DFT results

Calculations on brittle cleavage along a (10-10) sheet of Te solutes occupying N lattice sites in AlN (space group P6_3mc) (wurtzite-type, 1 Te per 4 planar primitive cells (1.62 at./nm²), electrically neutral cell, fracture through the 1.79 Å gap between atomic planes, Al and N in the outermost layer of each face) with DFT-r2SCAN (remark: not checked against measurements; may depend on the slab's thickness) yield a change in the relaxed work of separation per Te atom (its segregation energy from the crystal to the new surface, negative if it embrittles) of -7.99 eV, a relative change in the relaxed work of separation (from the pure crystal's) of -42.7 % and a relaxed work of separation (both faces together) of 2.77 J/m².